r2SCAN run on GdPdGe2 (Cmcm) finished: density ρ = 8.61 g/cm3, ΔE vs. competing phases = 30 meV/atom, cohesion energy = 4.72 eV atom⁻¹, total density of states (TDOS) at EF = 0.32 per eV per atom